First-principles data

Crystal	Space group	System	Theory	Remark	¹⁷O principal hyperfine coupling constant (smallest in magnitude) [MHz]	Oxygen-17 hyperfine interaction tensor eigenvalue with the middle absolute value [MHz]	¹⁷O HFC principal value A_ii (greatest in magnitude) [MHz]	Core-polarization contribution to the ¹⁷O isotropic hyperfine coupling constant [MHz]
monoclinic hafnium oxide	No. 14	point defect Hf(i), charge +1, spin 1/2, about C1 symmetry, nucleus: O with 4 Hf at 2.11 to 2.23 Å, 2.14 Å from the atom with the most spin	HSE06	-	2.76	5.78	-8.80	1.60
low quartz (silica)	-	(P(Si) + P(Si)) complex, charge +1, spin 1/2, about C1 symmetry, nucleus: O with 1 P at 1.57 Å and 1 Si at 1.65 Å, 1.57 Å from the atom with the most spin	HSE06	this charge is never the stable one	-22.3	-22.8	-44.5	5.05
monoclinic HZO (HfZrO4)	No. 7	(V(O) + V(O)) complex, polar orthorhombic phase, Hf and Zr in alternate (001) planes, charge +1, spin 1/2, on the O site with 1 Hf and 2 Zr at a mean 2.11 Å and the O site with 2 Hf and 2 Zr at a mean 2.19 Å, about C1 symmetry, nucleus: O with 2 Zr at 2.14 to 2.15 Å and 2 Hf at 2.15 to 2.29 Å, 2.14 Å from the atom with the most spin	HSE06	-	-10.4	-10.4	-16.2	1.31
α-Al2O3	R-3c	Ga on Al's site, charge -1, spin 1/2, about C3 symmetry, nucleus: O with 3 Al at 1.80 to 1.91 Å and 1 Ga at 2.00 Å, 2.0 Å from the atom with the most spin, mean of 3 alike	HSE06	this charge is never the stable one	-151	-151	-200	10.7
monoclinic IGZO (InGaZnO4)	No. 10	point defect Mn(Ga), Ga and Zn ordered in rows, charge 0, spin 2, about Cs symmetry, nucleus: O with 1 Ga at 1.87 Å, 1 Mn at 1.97 Å and 1 Zn at 1.98 Å, 1.97 Å from the atom with the most spin, mean of 2 alike	HSE06	-	-6.26	-7.16	-8.13	1.27
anatase (titanium dioxide)	-	point defect Al(Ti), charge 0, spin 1/2, about Cs symmetry, nucleus: O with 3 Ti at 1.92 to 2.00 Å, 2.72 Å from the atom with the most spin, mean of 2 alike	HSE06	a lower, rearranged state exists	-2.08	-2.24	-21.2	5.25
zinc oxide (ZnO)	-	point defect N(i), charge +2, spin 1/2, about Cs symmetry, nucleus: O with 1 N at 1.33 Å and 3 Zn at 2.15 to 2.20 Å, 1.33 Å from the atom with the most spin	HSE06	this charge is never the stable one	9.60	12.4	-81.2	23.3
hafnon (hafnium silicate)	-	point defect H(i), charge 0, spin 1/2, about C2 symmetry, nucleus: O with 1 Si at 1.63 Å and 2 Hf at 2.12 to 2.26 Å, 2.49 Å from the atom with the most spin, mean of 2 alike	HSE06	this charge is never the stable one	-3.06	-3.17	-11.3	1.87